DFT results

With DD-RSH-CAM, we obtain for Ar at an interstitial site in C-type lanthanum oxide (remark: the guest may have taken a host atom's site) a r_min(Ar–La), charge state q = +2 of 2.72 Å and a r_min(Ar–La), charge state q = +1 of 2.72 Å.